DFT results

GGA-PBEsol predicts that Sn diffusion along the coincidence interface of Cu(111) with β-Si3N4(0001) (matched at 9:1 surface cells, rotated by 0°, Si3N4 strained by -0.3% and -0.3%) (remark: the same calculation in r2SCAN missed its lab check; an idealized interface; may depend on the cell's width) has a migration barrier of the Sn interstitial or interstitialcy (along [-101]) of 2.39 eV and a migration barrier of the Sn interstitial or interstitialcy (along [1-21]) of 2.39 eV.